Simulation summary

Li/ZnO(10-10) Schottky contact by r2SCAN meta-GGA -> interfacial energy per unit area (γ_int) -7.51 J m⁻²
bilayer 1T′-MoTe2 by r²SCAN+rVV10 -> normal stiffness 44.1 GPa/nm, interlayer shear stiffness 15.3 GPa/nm, interlayer gap d_gap (nucleus to nucleus) 3.045 Å
InP/In0.75Ga0.25As0.3125P0.6875 interface (substrate: InP(001)) by HSE06+SOC -> conduction-band edge of In0.75Ga0.25As0.3125P0.6875 above that of InP -0.099 eV, valence-band edge of InP above that of In0.75Ga0.25As0.3125P0.6875 -0.194 eV, calculated bandgap of InP 1.384 eV, calculated bandgap of In0.75Ga0.25As0.3125P0.6875 1.091 eV
crystalline IrV on amorphous HfSiO4 with 2 O/nm² between them by r2SCAN meta-GGA (remark: a learned potential made the glass) -> work function of the separated electrode 4.930 eV, work of separation with slabs frozen at the interface geometry 2.040 J m⁻²
film of Hf2N2S(0001) on GaGeTe(0001) by r²SCAN+rVV10 -> work of interfacial separation 0.28 J m⁻², minimum atom–atom distance between film and substrate 3.49 Å, dipole-induced potential shift at the interface 0.18 eV
film of Na2S5(110) on RbGeI3(110) by r²SCAN+rVV10 -> work of interfacial separation 0.28 J m⁻², minimum atom–atom distance between film and substrate 3.12 Å, dipole-induced potential shift at the interface -0.14 eV
Hg0.3125Cd0.25Mg0.4375S/ZnxMg1−xSe (x = 0.5) interface (substrate: GaAs(001)) by HSE06+SOC -> conduction-band edge of Zn0.5Mg0.5Se above that of Hg0.3125Cd0.25Mg0.4375S 1.001 eV, valence-band edge of Hg0.3125Cd0.25Mg0.4375S above that of Zn0.5Mg0.5Se -0.317 eV, calculated bandgap of Hg0.3125Cd0.25Mg0.4375S 2.183 eV, calculated bandgap of Zn0.5Mg0.5Se 2.867 eV
Si1−xGex (x = 0.5)/Si0.8125Ge0.15625Sn0.03125 interface (substrate: Si0.5Ge0.5(110)) by HSE06+SOC -> conduction-band edge of Si0.8125Ge0.15625Sn0.03125 above that of Si0.5Ge0.5 -0.171 eV, valence-band edge of Si0.5Ge0.5 above that of Si0.8125Ge0.15625Sn0.03125 0.151 eV, calculated bandgap of Si0.5Ge0.5 0.991 eV, calculated bandgap of Si0.8125Ge0.15625Sn0.03125 0.971 eV
HfSi/α-Ga2O3(11-20) Schottky contact by r²SCAN with HSE06 band edges (remark: this method failed its lab check) -> n-type barrier height 0.13 eV, p-type barrier height 4.50 eV
film of BaPd(010) on InGaP2(001) [zincblende (100)] by r²SCAN+rVV10 (remark: this method failed a lab check: work of separation) -> work of interfacial separation 1.35 J m⁻²
Nb3Au2 on Ge(001) by r2SCAN meta-GGA -> interfacial energy per unit area (γ_int) 0.67 J m⁻²
film of HfRu(110) on BiFeO3(11-20) by r²SCAN+rVV10 -> minimum atom–atom distance between film and substrate 2.03 Å, dipole-induced potential shift at the interface -0.57 eV